delafossite PdCoO₂ (space group R-3m, no. 166), +2.4% shear deformation between [11-20] and [0001] by hybrid DFT (HSE06) → density of states within about 0.2 eV of the Fermi level 0.078 states/eV per atom
TaRh2 (space group Cmmm), +1.6% biaxial strain in the (001) plane by DFT-PBEsol → density of states within about 0.2 eV of the Fermi level 0.473 states/eV per atom, energy relative to the unstrained cell 8.704 meV/atom, mean in-plane stress, positive in tension 5.917 GPa